Calculated properties

HSE06 on r2SCAN geometries predicts that substitutional Mg solute on the In site at a coherent (111) twin boundary in cubic indium(III) arsenide in F4̄3m, #216 (ortho-twin, in the -1 charge state) (remark: not checked against measurements) has a dopant segregation energy at the site closest to the fault plane, taken from the side of the polar fault with the lower dopant energy, negative values meaning segregation is favored of -0.003 eV.
harmonic transition-state theory on RPBE//rev-vdW-DF2 gives the decomposition of surface-bound HCOO to surface-bound HCO and oxygen adatom on Rh(211) a log10 of the forward rate constant in s⁻¹ at 200 °C of -5.4, a log10 of the forward rate constant in s⁻¹ at 300 °C of -2.3, a log10 of the forward rate constant in s⁻¹ at 400 °C of -0.1 and a log10 of the reverse rate coefficient in s⁻¹ per surface site at 300 °C, for unit coverages of the reacting species of 4.8.